| Compound | Symmetry | System | Functional | Density of states within about 0.4 eV of the Fermi level [states/eV per atom] |
|---|---|---|---|---|
| Ru2Al3 | I4/mmm, no. 139 | Ga_Ru, substituted fraction x = 1/18 | r2SCAN+SOC | 0.237 |